DFT results

GeSi2O6 (space group #5) by evGW0 from r²SCAN -> smallest direct gap from eigenvalue self-consistent GW0 8.48 eV
FeMoO3 (space group R32) by r²SCAN+U -> ΔEf -1.8 eV/atom
tetragonal YOF(103) (space group #129) by r2SCAN -> surface energy per unit area 1.0 J m-2
TiGe2 (space group #180) by PBEsol -> calculated energy gap 0.0 eV [expt.: TiGe2 (Fddd): band gap = 0 eV (metallic, no gap)]
Ra4ZrTi2SnO12 (space group #160) by HSE06 -> average volume per atom 14 A^3/atom
AlB2-type BaGa2 by r2SCAN -> average volume per atom 29 A^3/atom
SiAsS (space group #2) by r²SCAN+rVV10 -> density ρ 3.22 g/cc, ΔE vs. competing phases 67 meV/atom, cohesive energy per atom 4.01 eV/atom
YSc4O (space group #63) by r2SCAN -> B0 67 GPa
Mg2SnTa2O9(001) (space group #15) by r2SCAN -> surface energy per unit area 1.4 J m-2
NiPd3O8 (space group #12) by r2SCAN -> ΔEf -0.5 eV/atom
GeO2 (space group #162) by r2SCAN -> magnetization M 0.0 μB/atom
Mg3Ta3Au4 (space group #123) by r2SCAN -> ΔEf -0.4 eV/atom